## hydroxyl-free, siloxane-reconstructed α-quartz SiO₂(0001) surface, C atom (bonded to 3 H and C; one of 2 alike) of intact adsorbed AlMe2(OiPr), adsorbed at an areal density of 0.70/nm²
PBEsol ΔSCF on r2SCAN+rVV10 geometries results
remark: not checked against measurements
carbon 1s core-electron binding energy shift (ΔCEBE) relative to C bonded to 3 H and one C in gaseous (CH3)2AlOCH(CH3)2: 0.21 eV

## HfO₂ (Pca2₁, orthorhombic), Al_Hf-Si_Hf pair, minimum-energy configuration at every charge state
HSE06 results
remark: not checked against measurements
ΔEf (q = -3, EF = E_VBM) at a hydrostatic volume change ΔV/V0 = -1.5%: 178 meV
ΔEf (q = -3, EF = E_VBM) at a hydrostatic volume change ΔV/V0 = +1.5%: -197 meV
formation energy at -2% (001) biaxial strain relative to the unstrained crystal, charge state -3, Fermi level at the valence band maximum: 347 meV
formation energy at +2% (001) biaxial strain relative to the unstrained crystal, charge state -3, Fermi level at the valence band maximum: -676 meV
ΔEf (q = -3, EF = E_VBM) at -1% strain under uniaxial stress along [100]: 6 meV
ΔEf (q = -3, EF = E_VBM) at +1% strain under uniaxial stress along [100]: -36 meV

## Ru(0001) with no preadsorbed species, band of the rock of CH3 bonded to Al (mixed with the Al-C stretch of CH3 bonded to Al; the higher in wavenumber of 2 such; one mode per cell) at the reacting site after the step AlMe3 → AlMe2* + Me*, cell area 1.0 nm²
r2SCAN+rVV10 results
remark: the product may have lower forms
contrib. of named motion to band: 52 %